compound	space group	system	theory	smallest eigenvalue of the plasma frequency tensor [eV]	second-highest principal plasma energy divided by the highest	R(633 nm) [%]	negative of the ratio of the real to the imaginary part of the permittivity at 633 nm	L* colour parameter	a* (CIE 1976 L*a*b*)
Sm₁₈Si₄As₁₇	P3̄m1	wavelength: 633, thickness: 10	r2SCAN	0.72	1	36	0.00	66	1